Crystal & Symmetry & Method & Result \\
\hline
orthorhombic La4Zn4Si3Ge & Imm2 & r2SCAN meta-GGA & mean bond length at the Ge site for 3-fold coordination 2.459 angstrom \\
monoclinic Hf3Ni2Ge4 & C2/m & r2SCAN meta-GGA & mean bond length at the Ge site for 3-fold coordination 2.426 angstrom \\
ScZrFeSiGe & Cm & r2SCAN meta-GGA & mean bond length at the Ge site for 3-fold coordination 2.447 angstrom; mean bond length at the Si site for 3-fold coordination 2.388 angstrom \\
monoclinic Rb2PbGe2Se4 & C2/m & HSE06 hybrid DFT & mean bond length at the Ge site for 3-fold coordination 2.588 angstrom \\